DFT results

Q: What does DFT (PBEsol) give for Va(Nb)^{0} (site 3 of 3) in VNb3N4 (P3m1) (32-atom supercell, referenced to the pure elements)?
A: The defect formation energy is 3.38 eV.

Q: What does DFT (PBEsol) give for the (10-10) surface of Nb2CoNi3 (P63/mmc) (8.2 Å film)?
A: The calculated band gap is 0.00 eV.

Task: estimate the DFT (PBEsol) result for Cu(La)^{0} (20-fold site) in Cu2Ir7La3 (C2/m) (36-atom simulation cell).
Answer: density of states within about 0.4 eV of the Fermi level 0.791 states/eV per atom

Q: What does r2SCAN meta-GGA give for Co2Sr6C6P5N (Pm)?
A: The energy of formation is -0.39 eV/atom.

Q: What does DFT (PBEsol) give for Cu(Ir) (11-fold site) in Ir3Si2 (P-3m1) (1 out of 18)?
A: The density of states within about 0.4 eV of the Fermi level is 0.232 states/eV per atom.

Task: estimate the r2SCAN meta-GGA result for AlPt2 (I4/mmm).
Answer: density of states within about 0.4 eV of the Fermi level 0.345 states/eV per atom

Q: What does rev-vdW-DF2 give for a sheet of 2H-tungsten ditelluride (P6_3/mmc) (1 monolayer)?
A: The calculated smallest direct gap is 1.122 eV.

Q: What does optB88-vdW give for the (110) surface of Rb2Te5 (C2/m) (6.7 Å film)?
A: The ionization energy is 3.89 eV.

Q: What does HSE06 hybrid DFT give for Cu(Ag)^{0} (site 1 of 4) in CuAg7 (P-1) (24-atom simulation cell) (remark: doubtful: the k-mesh, or the interpolation on it, may be too coarse)?
A: The density of states within about 0.4 eV of the Fermi level is 0.209 states/eV per atom.

Q: What does DFT-LDA give for a (0 0 1) slab of NiZrSi (P4/nmm) (19.0 Å slab)?
A: The density of states within about 0.2 eV of the Fermi level is 0.583 states/eV per atom.

Q: What does DFT (PBEsol) give for V substituting for Cr in MgCrPd6 (Pmmm) (1 in 4) (remark: doubtful)?
A: The net spin moment of the cell is 1.988 μB.

Task: estimate the PET-OMat-S+D3(BJ) (machine-learned potential) result for a sheet of HfSSe (P2_1/m) (1 monolayer).
Answer: cleavage energy 0.40 J/m2